{"formula": "amorphous InGaZnO4 (cooled at 3 K/ps)", "case": "Zn atom (bonded to 4 O; 2.27 Å from the defect) at interstitial H (charge -1; as H on metal; nearest metals In at 1.8 Å, Zn at 1.9 Å, Zn at 2.1 Å, Zn at 2.3 Å and In at 3.2 Å)", "xc": "LAK on r2SCAN geometries", "remark": "such values missed their lab check; a learned potential made the glass; usually not the lowest form at this charge; includes a lasting rearrangement of the glass; the sign means little, as η is near 1", "C_Q(⁶⁷Zn) [MHz]": -21.9}
{"formula": "Mo3Ir", "sg": "Pm-3n", "case": "r2SCAN structure", "xc": "HSE06 + Boltzmann transport with a constant mean free path", "remark": "the same calculation in r2SCAN missed its lab check; the lattice has imaginary phonons at 295 K in one or more functionals; the mean Hall coefficient's sign depends on the scattering that is assumed", "normal Hall coefficient at 295 K (low field, negative for n-type conduction) [×10⁻¹⁰ m³/C]": -0.255}
{"formula": "bare Ru(0001)", "case": "C atom (bonded to 2 H and 2 C) of intact adsorbed Si(nPr)Cl3, coverage 0.99 per nm²", "xc": "r2SCAN on r2SCAN+rVV10 geometries", "remark": "at best metastable, as a reacted form is lower", "ground-state QTAIM charge of C [e]": 0.05, "final-state Bader charge of C, including the core-hole charge [e]": -1.06, "extra electrons in the adsorbate's Bader volumes with the core hole relative to the ground state (overestimate of charge transfer)": 0.39}
{"formula": "Si(100)-(2×1) with the dangling bond of every dimer atom saturated by one H", "case": "N atom (in C12H30HfN3; bonded to 2 C and Hf; one of 3 alike) of the adsorbed product of the step Si-H* + Hf(NEt2)4 → Si-Hf(NEt2)3* + HNEt2, areal coverage of 0.85 per square nanometer", "xc": "r2SCAN ΔSCF on r2SCAN+rVV10 geometries", "remark": "its lab check passed, but had no case like this; the product may have lower forms", "N 1s XPS binding energy referred to the vacuum level of the surface before adsorption and calibrated to a single measured peak [eV]": 402.62}
{"formula": "Al–F bond cleavage in Al(N(CH3)2)F2* yielding Al(N(CH3)2)F* and F* on the Al/Rh termination of RhAl(110)", "xc": "harmonic transition-state theory on RPBE//rev-vdW-DF2", "lg(k_fwd/s⁻¹) at 200 °C": 5.9, "lg(k_fwd/s⁻¹) at 300 °C": 7.2, "lg(k_fwd/s⁻¹) at 400 °C": 8.1, "log10 of the site-normalized backward rate constant in s⁻¹ at unit coverages, 300 °C": 10.2, "base-10 logarithm of the reactive sticking coefficient at 300 °C": -0.8}
{"formula": "polar orthorhombic (Pca21) HfO2 with V on 12.5% of the cation sites and compensating vacancies on 3.12% of the cation sites", "case": "stress-free, one quasi-random Hf27V4O64 cell, single domain, axis 1 the long one and 3 along the polarization as counted from fluorite", "xc": "r2SCAN+rVV10", "remark": "not checked against measurements", "piezoelectric tensor element e33 [C m⁻²]": -1.53, "piezoelectric tensor element e31 [C m⁻²]": -2.10, "piezoelectric tensor element e32 [C m⁻²]": -1.42, "piezoelectric tensor element e15 [C m⁻²]": -0.41, "piezoelectric tensor element e24 [C m⁻²]": 0.71}
{"formula": "gas-phase dissociative electron attachment e⁻ + Ru(allyl)2(CO)2 → Ru(allyl)2(CO)⁻ + CO", "xc": "ωB97M-V//ωB97X-D3(BJ)", "remark": "not checked against measurements", "thermochemical threshold at 0 K [eV]": 0.72}
{"formula": "gaseous AlMe2(OCH2CF3)", "case": "name: dimethyl(2,2,2-trifluoroethoxo)aluminium", "xc": "ωB97M-V without VV10//ωB97X-D3(BJ)", "net dipole moment [D]": 2.02}
{"formula": "a Ga dangling bond (backed by three N) near the interface of HfO2 on GaN(0001)", "case": "0.7 Å into the GaN from interface 1, the Ga face, (0001), of GaN against HfO2, total charge +1, reaction: Ga-H + H on an anion → bare Ga + H2", "xc": "HSE", "remark": "one path at one site in one model; not checked against measurements", "E_initial w.r.t. isolated dangling bond (q = 0) + H2(g) + hole at the GaN VB edge [eV]": -3.38, "E_saddle w.r.t. isolated dangling bond (q = 0) + H2(g) + hole at the GaN VB edge [eV]": -2.56, "energy of the final configuration relative to an isolated uncharged dangling bond, H2 in vacuum and a hole at the valence-band maximum of GaN [eV]": -2.95}
{"formula": "isolated system of one neutral silicon atom and one neutral strontium atom", "case": "lowest electronic state located, positive if the negative end points away from Sr", "xc": "scalar-relativistic r2SCAN", "permanent dipole moment (PDM) at R = 0.2 Å [D]": 1.19, "permanent dipole moment (PDM) at R = 0.25 Å [D]": 1.24, "permanent dipole moment (PDM) at R = 0.3 Å [D]": 1.11, "permanent dipole moment (PDM) at R = 0.35 Å [D]": 1.39, "permanent dipole moment (PDM) at R = 0.4 Å [D]": 1.75, "permanent dipole moment (PDM) at R = 0.45 Å [D]": 1.88}
{"formula": "α-cristobalite SiO2(101) with 4.9 single silanols per nm²", "case": "band of the Si-O stretch of OH bonded to Hf and Si (mixed with the motion of the slab's own bonds; one mode per cell) at the reacting site after the step Hf-O-H* + HfCl4 → Hf-O-HfCl3* + HCl (earlier: HfCl4 binds at O-H and loses Cl as HCl, then H2O replaces the grafted group's Cl with OH, releasing HCl (three times)), 1.6 nm² cell", "xc": "rev-vdW-DF2", "remark": "not checked against measurements; the product may have lower forms; less sure, as it couples to atoms that were held", "I_IR per cell (E ⊥ surface) [km/mol]": 4.3}
{"formula": "Ni substituting for W at the Σ7 (321)[-111] symmetric tilt grain boundary in bcc W", "case": "one Ni atom per 0.38 nm² of boundary, pulled along its normal at 0 K with the lateral lattice held, 60-site bicrystal 5.5 Å across at its narrowest with boundaries 13 Å apart, strain counted from the clean bicrystal's length, tension positive", "xc": "RPBE", "remark": "not fully relaxed", "normal traction at 10.5% strain [GPa]": 19.8, "normal traction at 12% strain [GPa]": 19.5}
{"formula": "gaseous ZnEt2(NH3)", "case": "name: amminediethylzinc", "xc": "ωB97M-V//ωB97X-D3(BJ)", "C 2p contribution to the orbital from which the electron is removed in vertical ionisation [%]": 79, "H 1s contribution to the orbital from which the electron is removed in vertical ionisation [%]": 10, "C 2s contribution to the orbital from which the electron is removed in vertical ionisation [%]": 6, "ionized-orbital character not attributable to occupied free-atom shells (vertical ionization) [%]": 4, "RMS radius of the vertically ionized orbital [angstrom]": 2.3}
{"formula": "the gas-phase ion-pair formation e⁻ + TiCl3(SMe) → TiCl2(SMe)⁺ (rearranged) + Cl⁻ + e⁻", "xc": "ωB97M-V//ωB97X-D3(BJ)", "remark": "not checked against measurements", "thermochemical threshold at 0 K [eV]": 8.56}
{"formula": "4H-SiC", "case": "O_C-H_i, 4H polytype, charge 0, spin 1/2, on the quasi-cubic site of C, about C1 symmetry, nucleus: O with 2 Si at 1.64 to 1.65 Å, part of the defect, 2.61 Å from the atom with the most spin", "xc": "DD-PBE0 on HSE06 geometries", "remark": "this charge is never the stable one", "isotropic ¹⁷O HFCC [MHz]": -19.3, "anisotropic ¹⁷O hyperfine coupling constant b (A∥ = a + 2b) [MHz]": -7.18, "nuclear quadrupole coupling constant of ¹⁷O [MHz]": -5.74, "local spin population from Voronoi analysis [electrons]": 0.057}
{"formula": "N dangling bond (back-bonded to two Si atoms) with added H near the Si3N4/Si(001) interface", "case": "3.1 Å from interface 1 on the amorphous Si3N4 side", "xc": "HISS", "remark": "one site in one model; shallow levels aren't counted; a lower structure may be missing", "Fermi-level-independent charge state within the band gap of Si [e]": 0.00}